| compound | symmetry | method | formation energy [eV per atom] | lab value |
|---|---|---|---|---|
| Cl6PuRbY | P-31c, trigonal | r2SCAN+rVV10 | -2.47 | - |
| MnFe2(PO4)2·2H2O | P-1 | r2SCAN+U | -1.87 | - |
| CaGe2Mg2 | I4/mmm, tetragonal | r2SCAN | -0.47 | - |
| Mo13Ta3 | Amm2, orthorhombic | r2SCAN | -0.10 | - |
| Ga2La5Ni | Pbam, orthorhombic | r2SCAN | -0.42 | - |
| bismuth triselenide | C2/m, monoclinic | r2SCAN+rVV10 | -0.41 | Bi2Se3 (R-3m): formation enthalpy = -140.2 kJ/mol (298 K) |
| LiNa2P | P63/mmc, hexagonal | r2SCAN | -0.58 | - |
| Ba2SeTe | P4/mmm, tetragonal | r2SCAN+rVV10 | -2.22 | - |
| PrIrGe2 | Immm | r2SCAN | -0.85 | - |
| Ba2Cu2LaO8V | P4/mmm, tetragonal | r2SCAN | -2.47 | - |
| Rb2Yb2SbP | P4mm | r2SCAN+rVV10 | -0.93 | - |
| IrSbXeF12 | Cc | r2SCAN+rVV10 | -1.79 | - |
| C2CoLa | Cc, monoclinic | r2SCAN | -0.31 | - |
| CrMg2Rh3 | Cmmm, orthorhombic | r2SCAN | -0.39 | - |
| Au7YZn5 | Imm2, orthorhombic | r2SCAN | -0.39 | - |
| Ca3Al2Ge2 | Immm | r2SCAN | -0.61 | - |
| MnMo6Se8 Chevrel phase | - | r2SCAN | -0.61 | - |
| HgBeTe2 | Pmc21 | r2SCAN+rVV10 | -0.28 | - |
| LiBaSmS3 | Pnma | r2SCAN | -2.24 | - |
| Mg6ZnIn5 | P2/m | r2SCAN | -0.11 | - |
| HfSnTc | I4/mmm, tetragonal | r2SCAN | -0.41 | - |
| Sc3Zr2In | Pmc21 | r2SCAN | -0.15 | - |
| InLi2Y | Fm-3m, cubic | r2SCAN | -0.39 | - |
| HgI6RbY | P312, trigonal | r2SCAN+rVV10 | -1.16 | - |